Simulation summary

optB88-vdW//rev-vdW-DF2 gives the surface reaction BH3_ads → BH2_ads + H_ads on Mo(110) with 8.0 × 10¹⁴ cm⁻² of preadsorbed O (simulation cell of 1.12 nm² in the surface plane) (remark: the same calculation in rev-vdW-DF2 missed its lab check on clean surfaces' barriers; any barrier to entering the layer is left out) a transition-state energy referenced to the vapor-phase reactant of -1.57 eV. RPBE//rev-vdW-DF2 gives the reaction Ru(acac)2(CO)2* → Ru(acac)2(CO)* + CO* on Ru(0001) precovered with 5.7 NH per nm² (1.59 nm² cell, acac: acetylacetonate) (remark: any barrier to entering the layer is left out) a transition-state energy referenced to the vapor-phase reactant of 1.48 eV.